At the r2SCAN-D4/SMD//B3LYP-D4 with no outer waters level, the aqueous conversion of [Ru(C3H2O4)2(OH)(H2O)]²⁻ (octahedral, doublet, ligand bound by 4 carboxyl O) to [Ru(C3H2O4)2(OH)(H2O)2]²⁻ (octahedral, doublet, ligand bound by 3 carboxyl O) (balanced by liquid water; ligand, in any protonation state: malonate) (remark: not checked against measurements) shows a standard-state Gibbs free energy change (25 °C) of 21.1 kJ mol⁻¹.

According to LC-ωPBE-D3(BJ)/SMD//B3LYP-D4 with no outer waters, the aqueous conversion of [Zr(C6H5O7)(OH)2(H2O)2]⁻ (capped octahedral, singlet, ligand bound by 1 alcohol O and 2 carboxyl O, protonated at carboxyl O) to [Zr(C6H6O7)(OH)3]⁻ (octahedral, singlet, ligand bound by 1 alcohol OH and 2 carboxyl O, protonated at carboxyl O and coordinated alcohol O) (balanced by liquid water; ligand, in any protonation state: citrate) (remark: not checked against measurements) has a standard-state Gibbs free energy change (25 °C) of -4.5 kJ mol⁻¹.

According to LC-ωPBE-D3(BJ)/SMD//B3LYP-D4 with no outer waters, the aqueous conversion of [Sn(HPO4)(OH)(H2O)]⁻ (distorted trigonal pyramidal, singlet, ligand bound by 1 phosphoryl O, protonated at phosphoryl O) to [Sn(HPO4)(OH)]⁻ (trigonal pyramidal, singlet, ligand bound by 2 phosphoryl O, protonated at phosphoryl O) (balanced by liquid water; ligand, in any protonation state: phosphate) (remark: not checked against measurements) has a standard-state Gibbs free energy change (25 °C) of 6.0 kJ mol⁻¹.